| formula | case | functional | remark | mean energy of the Tl s level in the conduction band (above the valence band edge) [eV] | bottom of the Tl s level in the conduction band (above the valence band edge) [eV] | top of the Tl s level in the conduction band (above the valence band edge) [eV] | filling of the Tl s level in the conduction band [%] | share on Tl of the Tl s level in the conduction band [%] |
|---|---|---|---|---|---|---|---|---|
| β-Ga2O3 (C2/m) with Tl on 8.33% of the Ga sites (3.2×10²¹ cm⁻³) | periodic array of neutral dopants, site beside 6 O, at the undoped r2SCAN lattice, site symmetry m, no spin-orbit coupling | LAK on r2SCAN geometries | not checked against measurements | 4.60 | 4.03 | 4.90 | 0.0 | 39 |